DFT results

formula & system & method & remark & C_Q(⁷¹Ga) [MHz] \\
\hline
amorphous Ga-Zn-O with Ga:Zn = 5:1 & Ga atom (bonded to 4 O; 3.85 Å from the defect) at interstitial H (charge -1; as H on metal; nearest metals Ga at 1.6 Å, Ga at 2.3 Å, Ga at 2.8 Å, Ga at 2.9 Å and Zn at 3.0 Å) & LAK on r2SCAN geometries & such values missed their lab check; a learned potential made the glass; usually not the lowest form at this charge & 25.6 \\